Task: estimate the r²SCAN-D4//ωB97X-D3(BJ) result for the BCl2(PH3) + Cl⁺ + 2e⁻ channel in the electron ionization of gas-phase BCl3(PH3) (remark: not checked against measurements).
Answer: minimum energy thermochemically required for the reaction at 0 K 17.28 eV

Q: What does r²SCAN-D4//ωB97X-D3(BJ) give for the gas-phase dissociative ionization e⁻ + GaMeCl2 → GaCl2⁺ + CH3 + 2 e⁻ (remark: not checked against measurements)?
A: The minimum energy thermochemically required for the reaction at 0 K is 11.24 eV.

Task: estimate the r²SCAN-D4//ωB97X-D3(BJ) result for the gas-phase dissociative electron attachment e⁻ + Cu(thd) → Cu + thd⁻ (thd: 2,2,6,6-tetramethyl-3,5-heptanedionato) (remark: not checked against measurements).
Answer: minimum energy thermochemically required for the reaction at 0 K 0.70 eV

Task: estimate the CCSD(T)//ωB97X-D3(BJ) result for the gas-phase dissociative ionization e⁻ + ZrH2Cl2 → ZrHCl2⁺ + H + 2 e⁻ (remark: not checked against measurements).
Answer: minimum energy thermochemically required for the reaction at 0 K 10.66 eV

Task: estimate the r²SCAN-D4//ωB97X-D3(BJ) result for the gas-phase ion-pair formation e⁻ + SnMeEt → SnMe⁺ + C2H5⁻ + e⁻ (remark: not checked against measurements).
Answer: minimum energy thermochemically required for the reaction at 0 K 9.25 eV

Task: estimate the PBE0-D3(BJ)//ωB97X-D3(BJ) result for the TiCl3(CO) + Cl⁺ + 2e⁻ channel in the electron ionization of gas-phase TiCl4(CO) (remark: not checked against measurements).
Answer: minimum energy thermochemically required for the reaction at 0 K 16.22 eV

Q: What does B2GP-PLYP-D3(BJ)//ωB97X-D3(BJ) give for the gas-phase dissociative ionization e⁻ + Al(vinyl)Cl → AlCl + C2H3⁺ + 2 e⁻ (remark: not checked against measurements)?
A: The minimum energy thermochemically required for the reaction at 0 K is 10.41 eV.

Task: estimate the CCSD(T)//ωB97X-D3(BJ) result for the gas-phase ion-pair formation e⁻ + tBuOH → tBu⁺ + OH⁻ + e⁻ (parent molecule: tert-butanol) (remark: not checked against measurements).
Answer: minimum energy thermochemically required for the reaction at 0 K 9.10 eV

Task: estimate the PBE0-D3(BJ)//ωB97X-D3(BJ) result for the gas-phase dissociative ionization e⁻ + C2H5 → C2H4 + H⁺ + 2 e⁻ (parent molecule: ethyl radical) (remark: not checked against measurements).
Answer: minimum energy thermochemically required for the reaction at 0 K 15.30 eV

Task: estimate the ωB97M-V//ωB97X-D3(BJ) result for the gas-phase dissociative electron attachment e⁻ + GeH3Ph → GeH2Ph + H⁻ (remark: not checked against measurements).
Answer: minimum energy thermochemically required for the reaction at 0 K 2.73 eV

Task: estimate the CCSD(T)//ωB97X-D3(BJ) result for the gas-phase ion-pair formation e⁻ + Sc(OH) → Sc⁺ + OH⁻ + e⁻ (remark: not checked against measurements).
Answer: minimum energy thermochemically required for the reaction at 0 K 9.89 eV

Task: estimate the ωB97M-V//ωB97X-D3(BJ) result for the electron-induced heterolytic cleavage ZrCl(NH2)3 → Zr(NH2)3⁺ + Cl⁻ in the gas phase (remark: not checked against measurements).
Answer: minimum energy thermochemically required for the reaction at 0 K 7.39 eV

Q: What does PBE0-D3(BJ)//ωB97X-D3(BJ) give for the electron-induced heterolytic cleavage ScOCl → ScCl⁺ + O⁻ in the gas phase (remark: not checked against measurements)?
A: The minimum energy thermochemically required for the reaction at 0 K is 12.01 eV.

Task: estimate the PBE0-D3(BJ)//ωB97X-D3(BJ) result for the reaction AlH2I(g) + e⁻ → AlH2(g) + I⁻(g) (remark: not checked against measurements).
Answer: minimum energy thermochemically required for the reaction at 0 K 0.59 eV

Task: estimate the CCSD(T)//ωB97X-D3(BJ) result for the reaction TaF2Cl3(g) + e⁻ → TaFCl3(g) + F⁻(g) (remark: not checked against measurements).
Answer: minimum energy thermochemically required for the reaction at 0 K 2.26 eV

Q: What does PBE0-D3(BJ)//ωB97X-D3(BJ) give for the gas-phase ion-pair formation e⁻ + AlH3(NMe3) → AlH2(NMe3)⁺ + H⁻ + e⁻ (remark: not checked against measurements)?
A: The minimum energy thermochemically required for the reaction at 0 K is 8.28 eV.

Task: estimate the PBE0-D3(BJ)//ωB97X-D3(BJ) result for the gas-phase ion-pair formation e⁻ + WF6(SMe2) → WF6⁻ + Me2S⁺ + e⁻ (remark: not checked against measurements).
Answer: minimum energy thermochemically required for the reaction at 0 K 5.64 eV

Task: estimate the ωB97M-V//ωB97X-D3(BJ) result for electron-impact cracking of Cu(OAc)2 gas to Cu(OAc)⁺ + OAc + 2e⁻ (remark: not checked against measurements).
Answer: minimum energy thermochemically required for the reaction at 0 K 12.12 eV

Q: What does B2GP-PLYP-D3(BJ)//ωB97X-D3(BJ) give for the gas-phase dissociative ionization e⁻ + BH2(OSiMe3) → BH2 + OSiMe3⁺ (rearranged) + 2 e⁻ (remark: not checked against measurements)?
A: The minimum energy thermochemically required for the reaction at 0 K is 12.43 eV.

Q: What does B2GP-PLYP-D3(BJ)//ωB97X-D3(BJ) give for gas-phase negative ion formation via e⁻ + WCl2Br → WClBr⁻ + Cl (remark: not checked against measurements; a ground state's spin is unsure)?
A: The minimum energy thermochemically required for the reaction at 0 K is 2.65 eV.

Task: estimate the r²SCAN-D4//ωB97X-D3(BJ) result for the gas-phase dissociative electron attachment e⁻ + WCl5(OH) → WCl5 + OH⁻ (remark: not checked against measurements).
Answer: minimum energy thermochemically required for the reaction at 0 K 1.50 eV

Task: estimate the CCSD(T)//ωB97X-D3(BJ) result for the reaction CrOCl3(g) + e⁻ → CrOCl2(g) + Cl⁻(g) (remark: not checked against measurements; some of this molecule's thresholds have a large triples correction).
Answer: minimum energy thermochemically required for the reaction at 0 K -1.17 eV

Task: estimate the r²SCAN-D4//ωB97X-D3(BJ) result for the gas-phase dissociative ionization e⁻ + HfCl(NMe2) → Hf(NMe2) + Cl⁺ + 2 e⁻ (remark: not checked against measurements; the spin-orbit correction may lower a closed shell slightly too much).
Answer: minimum energy thermochemically required for the reaction at 0 K 18.37 eV

Q: What does PBE0-D3(BJ)//ωB97X-D3(BJ) give for the gas-phase dissociative electron attachment e⁻ + IrCp(OH2) → IrCp⁻ + H2O (remark: not checked against measurements; a ground state's spin is unsure)?
A: The minimum energy thermochemically required for the reaction at 0 K is -0.22 eV.